[r2SCAN] cubic NiCo7 (Fm-3m): mean Bader charge on cobalt atoms = 0.03 e, mean Bader charge on nickel atoms = -0.22 e
[r2SCAN] rhombohedral Mo4Ta3 (R-3m): mean Bader charge on tantalum atoms = 0.55 e, mean Bader charge on molybdenum atoms = -0.42 e
[r2SCAN] trigonal ZnPt2Sc3 (P-3m1): mean Bader charge on scandium atoms = 1.61 e, mean Bader charge on platinum atoms = -2.11 e, mean Bader charge on zinc atoms = -0.61 e
[r2SCAN+rVV10] monoclinic Sn3Sb2Se (P2_1/c): mean Bader charge on tin atoms = 0.54 e, mean Bader charge on antimony atoms = -0.38 e, mean Bader charge on selenium atoms = -0.87 e
[r2SCAN] Zr2PtGa (P21/m): mean Bader charge on zirconium atoms = 1.59 e, mean Bader charge on platinum atoms = -2.23 e, mean Bader charge on gallium atoms = -0.96 e
[r2SCAN] cubic RhRuMnV (F-43m): mean Bader charge on vanadium atoms = 1.20 e, mean Bader charge on manganese atoms = 0.71 e, mean Bader charge on ruthenium atoms = -0.89 e, mean Bader charge on rhodium atoms = -1.03 e
[r2SCAN+rVV10] triclinic C13H12HgN8 (P-1): mean Bader charge on mercury atoms = 1.03 e, mean Bader charge on carbon atoms = 0.16 e, mean Bader charge on nitrogen atoms = -0.49 e, mean Bader charge on hydrogen atoms = 0.07 e
[r2SCAN] monoclinic LiPSe2 (Cc): mean Bader charge on lithium atoms = 0.90 e, mean Bader charge on phosphorus atoms = 0.35 e, mean Bader charge on selenium atoms = -0.63 e
[r2SCAN] orthorhombic PtCu2Si (Immm): mean Bader charge on copper atoms = 0.17 e, mean Bader charge on platinum atoms = -1.08 e, mean Bader charge on silicon atoms = 0.74 e
[r2SCAN] Sr5O4 (I4/m): mean Bader charge on strontium atoms = 1.40 e, mean Bader charge on oxygen atoms = -1.55 e
[r2SCAN] monoclinic PdCa3Ba (Cm): mean Bader charge on barium atoms = 0.65 e, mean Bader charge on calcium atoms = 0.81 e, mean Bader charge on palladium atoms = -3.07 e
[r2SCAN] tetragonal Zn2Fe6C (P4/mmm): mean Bader charge on iron atoms = 0.26 e, mean Bader charge on zinc atoms = -0.06 e, mean Bader charge on carbon atoms = -1.43 e
[r2SCAN+rVV10] monoclinic Y2La3CaSe6 (C2/m): mean Bader charge on calcium atoms = 1.42 e, mean Bader charge on lanthanum atoms = 1.48 e, mean Bader charge on yttrium atoms = 1.77 e, mean Bader charge on selenium atoms = -1.57 e
[r2SCAN] TbCd3 (P63/mmc): mean Bader charge on terbium atoms = 1.43 e, mean Bader charge on cadmium atoms = -0.48 e
[r2SCAN+rVV10] trigonal AcCaKCl6 (P-31c): mean Bader charge on potassium atoms = 0.88 e, mean Bader charge on calcium atoms = 1.60 e, mean Bader charge on actinium atoms = 2.27 e, mean Bader charge on chlorine atoms = -0.79 e
[r2SCAN] Zr3Pd (Cmcm): mean Bader charge on zirconium atoms = 0.64 e, mean Bader charge on palladium atoms = -1.93 e